[DD-PBE0 on HSE06 geometries] 4H-silicon carbide, Ti-F pair (Ti_Si–F_C), 4H polytype, charge 0, spin 1/2, on the hexagonal site of Si and the quasi-cubic site of C, about Cs symmetry, nucleus: Si with 3 C at 1.86 to 1.93 Å, 2.88 Å from the atom with the most spin, mean of 2 alike (remark: the isotropic part lacks core polarization): isotropic ²⁹Si hyperfine coupling a = -70.0 MHz, axial ²⁹Si hyperfine coupling b (A∥ = a + 2b) = -12.2 MHz
[PBEsol on HSE06 geometries] orthorhombic disilicon dinitride oxide (Si2N2O) (space group Cmc2_1), vanadium dopant on a Si site, charge -2, spin 3/2, about C1 symmetry, nucleus: Si with 1 O at 1.64 Å and 3 N at 1.65 to 1.75 Å, 3.06 Å from the atom with the most spin (remark: the isotropic part lacks core polarization): isotropic ²⁹Si hyperfine coupling a = -9.61 MHz, axial ²⁹Si hyperfine coupling b (A∥ = a + 2b) = -0.50 MHz
[DD-PBE0 on HSE06 geometries] diamond cubic Si (space group Fd-3m), interstitial Rh, charge +1, spin 1, about Td symmetry, nucleus: Si with 4 Si at 2.33 to 2.35 Å, 4.82 Å from the atom with the most spin, mean of 4 alike (remark: the isotropic part lacks core polarization): isotropic ²⁹Si hyperfine coupling a = 2.95 MHz, axial ²⁹Si hyperfine coupling b (A∥ = a + 2b) = 0.23 MHz
[PBEsol on HSE06 geometries] monoclinic zirconia (space group P2_1/c), Si-Si pair (Si_Zr–Si_Zr), charge +1, spin 1/2, about C1 symmetry, nucleus: Si with 4 O at 1.64 to 1.66 Å, part of the defect, 2.89 Å from the atom with the most spin (remark: the isotropic part lacks core polarization): isotropic ²⁹Si hyperfine coupling a = 16.0 MHz, axial ²⁹Si hyperfine coupling b (A∥ = a + 2b) = -0.59 MHz
[r²SCAN on HSE06 geometries] diamond (carbon), Si-Mg pair (Si_C–Mg_C), charge +1, spin 1/2, about Cs symmetry, nucleus: Si with 3 C at 1.82 Å and 1 Mg at 2.23 Å, part of the defect, 2.38 Å from the atom with the most spin (remark: probably depends on the cell's size; the isotropic part lacks core polarization): isotropic ²⁹Si hyperfine coupling a = 33.9 MHz, axial ²⁹Si hyperfine coupling b (A∥ = a + 2b) = 1.70 MHz
[DD-PBE0 on HSE06 geometries] alpha-quartz silica (space group P3_221), Zr-As pair (Zr_Si–As_Si), charge 0, spin 1/2, about C1 symmetry, nucleus: Si with 4 O at 1.61 to 1.63 Å, 3.11 Å from the atom with the most spin (remark: this charge is never the stable one; the isotropic part lacks core polarization): isotropic ²⁹Si hyperfine coupling a = -15.1 MHz, axial ²⁹Si hyperfine coupling b (A∥ = a + 2b) = -2.77 MHz
[DD-PBE0 on HSE06 geometries] rutile germanium dioxide (space group P4_2/mnm), Si-Ga pair (Si_Ge–Ga_Ge), charge 0, spin 1/2, about Cs symmetry, nucleus: Si with 6 O at 1.74 to 1.84 Å, part of the defect, 1.84 Å from the atom with the most spin (remark: the isotropic part lacks core polarization): isotropic ²⁹Si hyperfine coupling a = 19.5 MHz, axial ²⁹Si hyperfine coupling b (A∥ = a + 2b) = -0.49 MHz
[PBEsol on HSE06 geometries] HfSiO4 (space group I41/amd), Al on Si's site next to interstitial H, charge +1, spin 1/2, about C1 symmetry, nucleus: Si with 4 O at 1.62 to 1.63 Å, 3.43 Å from the atom with the most spin (remark: the isotropic part lacks core polarization): isotropic ²⁹Si hyperfine coupling a = 3.07 MHz, axial ²⁹Si hyperfine coupling b (A∥ = a + 2b) = -0.20 MHz
[PBEsol on HSE06 geometries] A-type lanthanum oxide, O-Si pair (O_i–Si_La), charge 0, spin 1/2, about C1 symmetry, nucleus: Si with 4 O at 1.65 to 1.66 Å, part of the defect, 3.07 Å from the atom with the most spin (remark: this charge is never the stable one; the isotropic part lacks core polarization): isotropic ²⁹Si hyperfine coupling a = 14.8 MHz, axial ²⁹Si hyperfine coupling b (A∥ = a + 2b) = -0.53 MHz
[DD-PBE0 on HSE06 geometries] ordered Hf0.5Zr0.5O2 (space group Pc), Sr-Si pair (Sr_Hf–Si_Hf), polar orthorhombic phase, Hf and Zr in alternate (001) planes, charge -1, spin 1/2, about C1 symmetry, nucleus: Si with 4 O at 1.66 to 1.68 Å, part of the defect, 3.02 Å from the atom with the most spin (remark: this charge is never the stable one; the isotropic part lacks core polarization): isotropic ²⁹Si hyperfine coupling a = 14.2 MHz, axial ²⁹Si hyperfine coupling b (A∥ = a + 2b) = -0.59 MHz
[DD-PBE0 on HSE06 geometries] β-silicon nitride (space group P6_3/m), Ir dopant on a Si site (Ir_Si), charge 0, spin 1/2, about Cs symmetry, nucleus: Si with 4 N at 1.71 to 1.76 Å, 2.97 Å from the atom with the most spin, mean of 2 alike (remark: the isotropic part lacks core polarization): isotropic ²⁹Si hyperfine coupling a = -14.7 MHz, axial ²⁹Si hyperfine coupling b (A∥ = a + 2b) = -1.15 MHz
[DD-PBE0 on HSE06 geometries] monoclinic HfO2 (space group P21/c), Si on Hf's site next to W on Hf's site, charge -1, spin 1/2, about C1 symmetry, nucleus: Si with 3 O at 1.67 to 1.70 Å, part of the defect, 4.2 Å from the atom with the most spin (remark: may be spin-contaminated; the isotropic part lacks core polarization): isotropic ²⁹Si hyperfine coupling a = 1739 MHz, axial ²⁹Si hyperfine coupling b (A∥ = a + 2b) = 58.8 MHz